| crystal | case | theory | remark | result |
|---|---|---|---|---|
| the aqueous cleavage of the Si-N bond of Si(OH)3-N(SiH3)2 (a cluster model of silicon nitride) by F⁻ | 3 further explicit waters, etchant at 1 mol/L, associative path | PBE0-D3(BJ)/SMD//B3LYP-D4 | this method missed its lab check | ΔG(separated reactants → reactant complex) at 25 °C 6.4 kJ mol⁻¹; G_rel of the 1st TS (forming Si–F bond, 25 °C, zero at separated reactants) 47.2 kJ mol⁻¹; Gibbs free energy at 25 °C of adduct intermediate Int1 referenced to the infinitely separated reactants 30.5 kJ mol⁻¹; Gibbs free energy change from the isolated reactants to the second transition state (hydrogen transfer) at 25 °C 76.6 kJ mol⁻¹; G(INT2, adduct) − G(separated reactants) at 25 °C 80.5 kJ mol⁻¹; Gibbs free energy of the product complex relative to the separated reactants at 25 °C 0.4 kJ mol⁻¹ |
| the aqueous cleavage of the Si-O bond of SiF3-OSi(OH)3 (a cluster model of SiO2) by HCl | 3 further explicit waters, etchant at 1 mol/L, its parts already together, associative path | ωB97M-V/SMD//B3LYP-D4 | this method missed its lab check | ΔG(separated reactants → reactant complex) at 25 °C 15.1 kJ mol⁻¹; Gibbs energy of the first transition state relative to the separated reactants (Si-Cl forms and Si-O forms, 25 °C) 71.5 kJ/mol; Gibbs free energy at 25 °C of adduct intermediate Int1 referenced to the infinitely separated reactants 48.4 kJ mol⁻¹; G(INT2, adduct) − G(separated reactants) at 25 °C 47.2 kJ mol⁻¹; Gibbs free energy change from the isolated reactants to transition state 3 (silicon–oxygen bond scission) at 25 °C 69.3 kJ mol⁻¹; Gibbs free energy of the product complex relative to the separated reactants at 25 °C 57.1 kJ mol⁻¹ |